First-principles data

Q: What does r²SCAN give for NaLiSi2 (space group C2/c)?
A: The E<sub>f</sub> is -0.07 eV per atom.

Task: estimate the Boltzmann equation in r2SCAN result for rock-salt AlN (temperature: 300, grain: 20).
Answer: isotropic average of the lattice thermal conductivity tensor at 300 K (Boltzmann transport, r2SCAN meta-GGA) 75.30 W m-1 K-1, lattice thermal conductivity along the least conductive direction at 300 K (BTE, r2SCAN) 75.30 W m-1 K-1, ratio of κ<sub>L</sub> in the most conductive direction to that in the least conductive at 300 K (Boltzmann transport, r²SCAN) 1.00, mean phonon Γ/ω at 300 K (r2SCAN BTE) 0.81 %, r2SCAN BTE coherent share of κ<sub>lat</sub> at 300 K 0.81 % and average lattice thermal conductivity at 300 K for a grain size of 20 nm (r2SCAN) 22.6 W m-1 K-1
In the lab, AlN (P63mc) shows a thermal conductivity of 170 W/(m K) (manufacturer's data).

Q: What does r2SCAN+rVV10 give for the (10-11) face of Sb<sub>4</sub>Sn<sub>3</sub> (space group #166)?
A: The E<sub>surf</sub> is 0.52 J m⁻².

Q: What does Boltzmann equation in r2SCAN give for AlGaK<sub>2</sub>Sn<sub>4</sub> (space group #9) (temperature: 300)?
A: The isotropic average of the lattice thermal conductivity tensor at 300 K (Boltzmann transport, r2SCAN meta-GGA) is 0.86 W m-1 K-1, the lattice thermal conductivity along the least conductive direction at 300 K (BTE, r2SCAN) is 0.75 W m-1 K-1, the ratio of κ<sub>L</sub> in the most conductive direction to that in the least conductive at 300 K (Boltzmann transport, r²SCAN) is 1.27, the mean phonon Γ/ω at 300 K (r2SCAN BTE) is 3.52 % and the r2SCAN BTE coherent share of κ<sub>lat</sub> at 300 K is 16.30 %.

Task: estimate the r²SCAN result for the (10-11) surface of CaZrO2 (space group P63/mmc).
Answer: ionisation energy 2.69 eV

Task: estimate the r²SCAN result for the (011) face of Ba<sub>2</sub>Ge (space group #62).
Answer: E<sub>surf</sub> 0.49 J m⁻²

Q: What does r2SCAN+U give for Cu<sub>3</sub>O<sub>4</sub>Pd (space group #65)?
A: The theoretical density is 6.67 g/cm^3 and the energy above the lowest-energy combination of other phases is 12 meV atom⁻¹.

Q: What does r2SCAN, with independent particles give for rock-salt MnN?
A: The optical constant k of the film at 365 nm is 1.89 and the film refractive index at 365 nm is 1.89.

Task: estimate the r²SCAN result for SrPtIr2O6 (space group Cmmm).
Answer: shear modulus G 71 GPa and elastic modulus 192 GPa

Q: What does r2SCAN+rVV10 give for the (112) face of HgLiS<sub>4</sub>Ta (space group #82)?
A: The E<sub>surf</sub> is 0.39 J m⁻².

Task: estimate the HSE06 result for AgBaSb (space group #194).
Answer: calculated bandgap energy 0.53 eV

Task: estimate the r2SCAN+rVV10 result for Ge<sub>7</sub>MgSn<sub>6</sub>Te<sub>14</sub> (space group #146) (remark: without LO-TO splitting).
Answer: highest Γ-point phonon frequency 181 1/cm

Task: estimate the r²SCAN result for CaCeN<sub>2</sub> (space group #166).
Answer: cell volume per atom 15.7 Å^3/atom

Task: estimate the HSE06+D3 result for InS<sub>3</sub>Sm (space group #62).
Answer: E<sub>f</sub> -1.57 eV per atom

Task: estimate the r²SCAN result for Ba<sub>3</sub>KO<sub>12</sub>Ta<sub>4</sub> (space group #229).
Answer: E<sub>f</sub> -3.11 eV per atom

Task: estimate the Boltzmann equation in PET-MAD, on a structure that the potential relaxed and DFT didn't result for LiCuGaAlO4 (space group P3m1) (temperature: 300).
Answer: MLIP-BTE fraction of phonon thermal conductivity arising from intermode tunneling at 300 K 3.55 %, 4-phonon scattering normalised by total scattering for heat-transporting modes at 300 K (phonon Boltzmann equation, MLFF) 7.8 %, Λ at κ<sub>cum</sub>/κ<sub>L</sub> = 0.5 (MLP-based phonon BTE, 300 K) 19.6 nm, κ<sub>L</sub> along a at 300 K (MLIP, BTE) 13.33 W m-1 K-1, phononic thermal conductivity κ<sub>ph</sub> parallel to the crystallographic b axis at 300 K from the BTE with a machine learning potential (MLP) 13.33 W m-1 K-1 and lattice thermal conductivity along [001] at 300 K obtained by solving the BTE with MLIP force constants 4.69 W m-1 K-1

Q: What does ensemble Monte Carlo (on r2SCAN's valleys corrected by HSE06) give for Cd<sub>2</sub>I<sub>3</sub>MgP (space group #6)?
A: The electron ⟨v⟩ over the first 50 nm travelled at F = 100 kV/cm is 1.83 10⁷ cm/s and the electron drift velocity v<sub>d</sub> at E = 100 kV/cm is 0.91 10⁷ cm/s.

Q: What does r²SCAN give for CuTe<sub>2</sub>Y (space group #156) (temperature: 300)?
A: The r2SCAN Boltzmann-transport lattice thermal conductivity κ<sub>l</sub> along the best-conducting direction at 300 K is 4.25 W m-1 K-1, the mean κ<sub>lat</sub> at 300 K with no phonon–isotope scattering (r2SCAN phonon BTE) is 3.90 W m-1 K-1, the four-phonon scattering fraction for heat-carrying modes at 300 K from the Boltzmann transport equation with r2SCAN is 11.2 %, the thermal-conductivity-weighted median phonon mean free path at 300 K from r2SCAN BTE calculations is 56.5 nm, the aa component of the lattice thermal conductivity tensor at 300 K (BTE with r2SCAN force constants) is 4.25 W m-1 K-1 and the lattice thermal cond. κ<sub>latt</sub> ∥ b (T = 300 K, r2SCAN, Boltzmann eq.) is 4.25 W m-1 K-1.

Task: estimate the r²SCAN result for CH<sub>3</sub>NH<sub>3</sub>Na<sub>2</sub>InSi(BF<sub>4</sub>)<sub>2</sub>F<sub>6</sub> (space group #1).
Answer: calculated smallest direct gap 5.24 eV

Q: What does r2SCAN with the coupling to phonons give for antifluorite PRh<sub>2</sub>?
A: The γ (r2SCAN) is 2.53 mJ/(mol K²).

Q: What does Boltzmann equation in PET-OMat, on a structure that the potential relaxed and DFT didn't give for Nd4Ti3O12 (space group R-3) (temperature: 300)?
A: The MLIP-BTE fraction of phonon thermal conductivity arising from intermode tunneling at 300 K is 45.00 %, the 4-phonon scattering normalised by total scattering for heat-transporting modes at 300 K (phonon Boltzmann equation, MLFF) is 20.0 %, the Λ at κ<sub>cum</sub>/κ<sub>L</sub> = 0.5 (MLP-based phonon BTE, 300 K) is 1.6 nm, the κ<sub>L</sub> along a at 300 K (MLIP, BTE) is 1.90 W m-1 K-1, the phononic thermal conductivity κ<sub>ph</sub> parallel to the crystallographic b axis at 300 K from the BTE with a machine learning potential (MLP) is 1.90 W m-1 K-1 and the lattice thermal conductivity along [001] at 300 K obtained by solving the BTE with MLIP force constants is 1.33 W m-1 K-1.

Q: What does r2SCAN+U give for ZrTiV2O6 (space group R3)?
A: The largest site-resolved magnetic moment is 2.13 μB, the μ<sub>0M</sub> is 0.00 T and the energy gain of the FM state over the most stable alternative spin configuration is -152 meV per magnetic atom.

Task: estimate the r²SCAN result for O<sub>3</sub>W (space group #13).
Answer: ion-clamped dielectric constant 5.23, lowest optical phonon frequency ω<sub>opt</sub>(Γ) 46 1/cm, highest phonon frequency at Γ with the non-analytical term correction 1075 1/cm and average frequency of the IR-active modes 119 1/cm
Experiment gives O3W (P21/c) an electronic permittivity of 5 (300 K).

Q: What does r²SCAN give for Mo<sub>2</sub>Si<sub>5</sub>V<sub>4</sub> (space group #72)?
A: The cell volume per atom is 13.1 Å^3/atom.

Task: estimate the r²SCAN result for ReW (space group #131).
Answer: cell volume per atom 15.4 Å^3/atom

Q: What does Boltzmann equation in the hybrid HSE06 give for Bi3(TeO6)(BO3) (space group P63)?
A: The coherence fraction κ<sub>C</sub>/κ<sub>L</sub> at 300 K (HSE06, BTE) is 17.56 %, the ratio of the largest to the smallest principal lattice thermal conductivity at 300 K calculated with the HSE06 hybrid functional is 1.1, the HSE06 lattice thermal conductivity along the least conductive direction at 300 K is 1.93 W m-1 K-1, the HSE06 average phonon linewidth-to-frequency ratio at 300 K is 2.5 % and the direction-averaged lattice thermal conductivity κ<sub>lat</sub> at 300 K from the HSE06 phonon BTE is 2.02 W m-1 K-1.

Q: What does r²SCAN give for the (0001) face of Cd<sub>2</sub>CsInTe<sub>4</sub> (space group #152)?
A: The E<sub>surf</sub> is 0.16 J m⁻².

Q: What does r2SCAN+rVV10 give for La4BiPdSe3 (space group R3m)?
A: The bulk modulus is 66 GPa.

Task: estimate the r²SCAN result for the (0001) surface of YBi2AlO6 (space group R3).
Answer: E<sub>surf</sub> 0.88 J m⁻²

Q: What does r²SCAN give for the (110) face of NSTa (space group #198)?
A: The ionisation energy is 6.60 eV.

Q: What does r²SCAN give for Ca<sub>5</sub>RhSm<sub>2</sub> (space group #187) (ISPIN = 1)?
A: The E<sub>f</sub> is -0.15 eV per atom.

Task: estimate the PBE0 result for GeHf<sub>3</sub>O<sub>8</sub> (space group #215).
Answer: E<sub>g</sub> (PBE0) 6.87 eV